Computed values

Compound & Symmetry & Case & Method & Result \\
\hline
MoReS$_2$Te$_2$ & Imm2 & +2.4% equibiaxial strain in (001) & PET-OMAD-S (machine-learned potential) & ΔE vs. the undeformed cell 6.201 meV/atom; avg. in-plane stress (+ = tension) 1.694 GPa \\
intermetallic Mg$_2$TlGa & F$\bar{4}$3m & - & r²SCAN & electronic DOS in a window of about ±0.2 eV centered on the Fermi energy 0.380 states/eV per atom \\